DFT results

We ran MS-B86bl on the (11-20) surface of InAl2PSb2 [P3m1] (10.7 Å film) and found that its electron affinity is 4.04 eV.
When the (010) surface of MgBi2O4 [C2/m] (5.0 Å film) is calculated with DFT (r2SCAN), the electron affinity is 3.30 eV.
We ran DFT (r2SCAN) on the (010) surface of InGaNAs [Cm] (9.2 Å film) and found that its electron affinity is 4.53 eV.
We ran DFT-PBEsol on the (110) surface of Sr2MgSb2 [Cmc21] (9.2 Å film) and found that its electron affinity is 2.34 eV.
We ran HISS on a sheet of HfSeTe [Cm, No. 8] (2-layer) (remark: doubtful: this k-mesh is coarse for a metal) and found that its electron affinity is 4.79 eV.
We ran optPBE-vdW on the AuInTe2(001) surface [I-42m, No. 121] (13.8 Å thick film) and found that its electron affinity is 4.47 eV.
When the YScN2(001) surface [I41/amd, No. 141] (11.6 Å thick film) is calculated with MS2, the electron affinity is 2.95 eV.
When the Cs2LiFeCl6(110) surface [Fm-3m, No. 225] (10.6 Å thick film) is calculated with r2SCAN+rVV10 (remark: not the ground state), the electron affinity is 5.88 eV.
When the MgSnN2(100) surface [Pna21, No. 33] (14.8 Å thick film) is calculated with DFT (LDA), the electron affinity is 4.42 eV.
We ran DFT (r2SCAN) on the InGa3N2As2(010) surface [Cm, No. 8] (7.2 Å thick film) and found that its electron affinity is 4.44 eV.
When the LiLa2TaO6(11-20) surface [R-3, No. 148] (8.5 Å thick film) is calculated with DFT-PBEsol (remark: doubtful: the cells may differ in a second way, such as a distortion that only some of them made, so their differences needn't come from the stated change), the electron affinity is 2.61 eV.
We ran DFT (LDA) on a sheet of RhBr3 [C2/m, No. 12] (4-layer) and found that its electron affinity is 4.88 eV.
We ran TASK on a sheet of Si2Te and found that its electron affinity is 3.92 eV.
We ran HISS on the OsTlO3(11-20) surface [R-3, No. 148] (5.4 Å thick film) and found that its electron affinity is 3.58 eV.
We ran MS0 on the (010) surface of Mg2GeSiO6 [P21/c] (10.1 Å film) and found that its electron affinity is 3.15 eV.
When a sheet of Al2Si2P3Br3 [P31m, No. 157] (3-layer) is calculated with mTASK (remark: doubtful), the electron affinity is 3.62 eV.
When the MgCN2(11-20) surface [R-3m, No. 166] (6.5 Å thick film) is calculated with hybrid DFT (HSE06), the electron affinity is 1.53 eV.
We ran rMGGAC on a sheet of Mg2Al2S2Se3 [P-3m1] (1 layer) and found that its electron affinity is 2.65 eV.
We ran hybrid DFT (HSE06) on the (11-20) surface of SrCuBi [R3m] (6.9 Å film) and found that its electron affinity is 3.43 eV.
We ran HISS on a sheet of WMo4S4Se6 (remark: doubtful) and found that its electron affinity is 4.11 eV.
When the SrCrF6(11-20) surface [R-3m, No. 166] (3.6 Å thick film) is calculated with hybrid DFT (HSE06) (remark: doubtful: this k-mesh is coarse for a metal), the electron affinity is 6.38 eV.
When the (001) surface of CaGeO3 perovskite [Pnma] (5.3 Å film) is calculated with DFT-PBEsol, the electron affinity is 2.56 eV.
When the (010) surface of KCl2 [C2/m] (6.5 Å film) is calculated with hybrid DFT (HSE06), the electron affinity is 2.54 eV.
We ran DFT-PBEsol on the NaTaN2(110) surface [I-42d, No. 122] (7.5 Å thick film) and found that its electron affinity is 2.88 eV.
When a (110) film of KNa2P (≈8-Å-thick layer with the outermost Na substituted by Li, indices in the ordered crystal's lattice basis) is calculated with DFT (r2SCAN), the electron affinity is 2.59 eV.
When the (110) surface of HgZnS2 [Pmn21] (10.6 Å film) is calculated with DFT (LDA), the electron affinity is 5.25 eV.
We ran DFT (r2SCAN) on a neutral sulfur-on-selenium antisite defect (SSe) in a sheet of ordered PtS1.5Se0.5 (36-atom supercell) (remark: doubtful) and found that its electron affinity is 4.55 eV.
We ran DFT-PBEsol on the KTlSe3(110) surface [Cmc21, No. 36] (12.0 Å thick film) and found that its electron affinity is 4.03 eV.
When the VAlF5(001) surface [Immm, No. 71] (11.3 Å thick film) is calculated with DFT-PBEsol, the electron affinity is 5.06 eV.
When the (100) surface of BaYb2NiO5 [Immm] (5.5 Å film) is calculated with DFT-PBEsol (remark: doubtful: the cells may be in different spin or electronic states, so their differences needn't come from the stated change; 4f levels left out), the electron affinity is 2.91 eV.
When the NbVO5(010) surface [P21/m, No. 11] (9.2 Å thick film) is calculated with OFR2, the electron affinity is 4.84 eV.
When the BaMg2As2(100) surface [I4/mmm, No. 139] (4.3 Å thick film) is calculated with DFT (r2SCAN), the electron affinity is 2.27 eV.